Calculations on S adsorbed on clean Cu(111), coverage 13.7 nm⁻² (0.66 nm² cell) with r2SCAN+rVV10 (remark: a rebuilt layer, which a real surface needn't reach; from a provisional projection) yield an avg. ICOHP(Cu–Cu) of intact backbonds before modification (lifted surface Cu bound to 2 added S) of -0.92 eV and a mean ICOHP of unbroken backbonds to Cu after surface modification (lifted surface Cu bound to 2 of the added S atoms) of -0.57 eV.